- slab model of the monoclinic HfO$_2$ (110) surface (P21/c, free-standing, 10 cation layers), bare: r²SCAN+rVV10 (remark: not checked against measurements) mean cation Bader charge in cation layer 1 (counted from the surface, mean of both faces) 2.58 e, mean cation Bader charge in cation layer 2 (counted from the surface, mean of both faces) 2.63 e, mean cation Bader charge in cation layer 3 (counted from the surface, mean of both faces) 2.65 e, mean cation Bader charge in cation layer 4 (counted from the surface, mean of both faces) 2.65 e, mean cation Bader charge in cation layer 5 (counted from the surface, mean of both faces) 2.65 e
- slab model of the monoclinic Hf$_{0.5}$Zr$_{0.5}$O$_2$ (010) surface (P21/c, free-standing, 6 cation layers), Hf and Zr in alternate planes, with 1 HCl taken up on each face per 27 Å² cell: r²SCAN+rVV10 (remark: not checked against measurements; sensitive to the arrangement of H) mean cation Bader charge in cation layer 1 (counted from the face with the higher vacuum level) 2.61 e, mean cation Bader charge in cation layer 2 (counted from the face with the higher vacuum level) 2.66 e, mean cation Bader charge in cation layer 3 (counted from the face with the higher vacuum level) 2.66 e, mean cation Bader charge in cation layer 4 (counted from the face with the higher vacuum level) 2.66 e, mean cation Bader charge in cation layer 5 (counted from the face with the higher vacuum level) 2.66 e, mean cation Bader charge in cation layer 6 (counted from the face with the higher vacuum level) 2.61 e
- a free-standing (111) film of 8 cation layers cut from polar orthorhombic (Pca21) ZrO2, polar axis c, with 1 × (F⁻ added on the positive face and O replaced by F on the negative face) per 46 Å² cell: r²SCAN+rVV10 (remark: not checked against measurements) mean cation Bader charge in cation layer 1 (counted from the polarization's positive face) 2.66 e, mean cation Bader charge in cation layer 2 (counted from the polarization's positive face) 2.68 e, mean cation Bader charge in cation layer 3 (counted from the polarization's positive face) 2.68 e, mean cation Bader charge in cation layer 4 (counted from the polarization's positive face) 2.68 e, mean cation Bader charge in cation layer 5 (counted from the polarization's positive face) 2.68 e, mean cation Bader charge in cation layer 6 (counted from the polarization's positive face) 2.68 e